First-principles data

compound  symmetry  system  functional  result
wurtzite GaN  -  complex formed by a scandium atom occupying a gallium lattice site and a gallium vacancy defect, charge -2, spin 1/2, about C1 symmetry, nucleus: N with 4 Ga at 1.95 to 1.96 Å, 2.97 Å from the atom with the most spin, the higher in isotropic coupling's size of 2 such  DFT-HSE06  ¹⁴N Fermi contact hyperfine constant 4.88 MHz; ¹⁴N anisotropic hyperfine constant b (A∥ = a + 2b) 2.01 MHz; ¹⁴N nuclear quadrupole coupling constant 0.06 MHz; Voronoi atomic spin population ρ 0.035 electrons; s-projected spin magnetization within the atom's PAW sphere 0.002 electrons; PAW-sphere p spin population of the atom 0.025 electrons
wurtzite AlN  P6₃mc, hexagonal  manganese atom occupying an aluminum lattice site, charge -1, spin 5/2, about C3v symmetry, nucleus: N with 3 Al at 1.84 to 1.85 Å and 1 Mn at 2.06 Å, 2.06 Å from the atom with the most spin, mean of 3 alike  DFT-HSE06  ¹⁴N Fermi contact hyperfine constant 0.73 MHz; ¹⁴N anisotropic hyperfine constant b (A∥ = a + 2b) 0.22 MHz; ¹⁴N nuclear quadrupole coupling constant 0.15 MHz; asymmetry of the EFG tensor 0.81; Voronoi atomic spin population ρ 0.069 electrons; s-projected spin magnetization within the atom's PAW sphere 0.001 electrons
beta-Si₃N₄  P6₃/m, hexagonal  complex formed by a magnesium atom occupying a silicon lattice site and a phosphorus atom occupying a silicon lattice site, charge 0, spin 1/2, about C1 symmetry, nucleus: N with 2 Si at 1.74 Å and 1 Mg at 2.00 Å, with the most spin  PBEsol on HSE06 geometries  ¹⁴N Fermi contact hyperfine constant 13.6 MHz; ¹⁴N anisotropic hyperfine constant b (A∥ = a + 2b) 25.4 MHz; ¹⁴N nuclear quadrupole coupling constant 3.23 MHz; Voronoi atomic spin population ρ 0.531 electrons
BN  F-43m  S on N's site next to a vacancy of B, charge -1, spin 1/2, about C3v symmetry, nucleus: N with 4 B at 1.55 to 1.60 Å, 4.81 Å from the atom with the most spin, mean of 3 alike  DD-PBE0 on HSE06 geometries  ¹⁴N Fermi contact hyperfine constant 3.40 MHz; ¹⁴N anisotropic hyperfine constant b (A∥ = a + 2b) 0.80 MHz; ¹⁴N nuclear quadrupole coupling constant -0.25 MHz; Voronoi atomic spin population ρ 0.013 electrons